Simulation summary

When the transformation of H2O2 plus Si(GeH3)3(OSiH3) into H2O plus Si(GeH3)2(OGeH3)(OSiH3) under aqueous conditions (undissociated molecules at 1 mol/L in pure water, no explicit solvent) is calculated with PBE0-D3(BJ)/SMD//B3LYP-D4 (remark: checked against only a few measurements), the ΔG_rxn at 25 °C is -424.1 kJ/mol.
We ran ωB97M-V/C-PCM//B3LYP-D4 on the transformation of NH2OH plus Si(OH)(OSiH3)3 into Si(ONH2)(OSiH3)3 plus H2O under aqueous conditions (undissociated molecules at 1 mol/L in pure water, no explicit solvent) (remark: checked against only a few measurements) and found that its ΔG_rxn at 25 °C is 15.2 kJ/mol.
We ran DLPNO-CCSD(T)/CBS//B3LYP-D4 plus ωB97M-V/SMD solvation on the aqueous reaction CH3C(O)OOH + H15FSi10 (SMILES F[Si]12[SiH2][SiH]3[SiH2][SiH]([SiH2][SiH]([SiH2]3)[SiH2]1)[SiH2]2) → CH3COOH + H15FOSi10 (SMILES F[Si]12O[SiH2][SiH]3[SiH2][SiH]([SiH2][SiH]([SiH2]3)[SiH2]1)[SiH2]2) (undissociated molecules at 1 mol/L in pure water, no explicit solvent) (remark: checked against only a few measurements) and found that its ΔG_rxn at 25 °C is -506.5 kJ/mol.
When the transformation of SiF3(CH3) plus HF into CH4 plus SiF4 under aqueous conditions (undissociated molecules at 1 mol/L in pure water, no explicit solvent) is calculated with DLPNO-CCSD(T)/CBS//B3LYP-D4 plus ωB97M-V/SMD solvation (remark: checked against only a few measurements; the continuum hydrates HF too weakly), the ΔG_rxn at 25 °C is -99.3 kJ/mol.
We ran PBE0-D3(BJ)/SMD//B3LYP-D4 on the transformation of HF plus SiF(OH)2(NHSiH3) into SiH3(NH2) plus SiF2(OH)2 under aqueous conditions (undissociated molecules at 1 mol/L in pure water, no explicit solvent) (remark: checked against only a few measurements; the continuum hydrates HF too weakly) and found that its ΔG_rxn at 25 °C is -61.2 kJ/mol.
When the aqueous reaction H2O2 + H16Si10 (SMILES [SiH2]1[SiH]2[SiH2][SiH]3[SiH2][SiH]1[SiH2][SiH]([SiH2]2)[SiH2]3) → H2O + H16OSi10 (SMILES O[Si]12[SiH2][SiH]3[SiH2][SiH]([SiH2][SiH]([SiH2]3)[SiH2]1)[SiH2]2) (undissociated molecules at 1 mol/L in pure water, no explicit solvent) is calculated with ωB97M-V/C-PCM//B3LYP-D4 (remark: checked against only a few measurements), the ΔG_rxn at 25 °C is -392.3 kJ/mol.
We ran ωB97M-V/C-PCM//B3LYP-D4 on H2O + Ge(OH)3(OGeF(OH)2) → GeF(OH)3 + Ge(OH)4 (in water) (undissociated molecules at 1 mol/L in pure water, no explicit solvent) (remark: checked against only a few measurements) and found that its ΔG_rxn at 25 °C is -3.8 kJ/mol.
We ran LC-ωPBE-D3(BJ)/SMD//B3LYP-D4 on the transformation of S(O)2(OH)(OOH) plus SiH(SiH3)3 into H2SO4 plus SiH(SiH3)2(OSiH3) under aqueous conditions (undissociated molecules at 1 mol/L in pure water, no explicit solvent) (remark: checked against only a few measurements) and found that its ΔG_rxn at 25 °C is -492.9 kJ/mol.